DFT results

formula, case, theory, remark, piezoelectric coefficient d33 [pm/V], piezoelectric coefficient d31 [pm/V], piezoelectric coefficient d15 [pm/V], "effective thin-film piezoelectric constant d33,f, clamped in plane, along c [pm/V]"
Ga-substituted wurtzite AlN (50% cation-site substitution), "stress-free, one quasi-random Al24Ga24N48 cell, single domain", r2SCAN+rVV10, this method missed its lab check, 3.5, -1.7, -3.1, 2.67